DFT-PBEsol predicts that tetragonal Pt2Cu5Ag in No. 139 (remark: doubtful: the cell and its end members may not have kept one structure) has an energy of mixing ΔE_mix (reference states: PtCu3 and PtAg3, both in space group Pm-3m) of 44.89 meV per atom.